Calculated properties

- NbReS3Te in P3m1: LDA volume 18.3 Å³ per atom